Computed values

Calculations on cubic cesium lead bromide (+1.5% shear strain between [110] and [001]) with HSE06@PBE yield a calculated bandgap energy of 1.96 eV.

With GGA-PBE, we obtain for Rb$_4$PCl (P-6m2, No. 187) (on the lattice of Cs4PCl) a calculated bandgap energy of 0.00 eV.